## indium-doped silicon (Fd-3m) with a substitutional dopant concentration of 2.3×10²⁰ cm⁻³ (0.463 at.%), periodic array of neutral dopants, at the undoped r2SCAN lattice, no spin-orbit coupling
LAK on r2SCAN geometries results
remark: not checked against measurements
E_VBM − EF (pristine host, rigid bands, equal hole concentration): 0.117 eV
density of states at EF with the host bands unperturbed and EF shifted to give the same hole concentration: 3e+21 per eV per cm³